Calculated properties

crystal	space group	system	theory	remark	result
MgZnSb2O7	C2	-	r2SCAN	doubtful	reciprocal of the direction-averaged inverse hole effective mass 3.988 m_e
B1 PbTe	-	+0.75% uniaxial deformation along [110]	PBEsol	-	energy relative to the unstrained structure 0.281 meV per atom; tension-positive uniaxial stress 0.360 GPa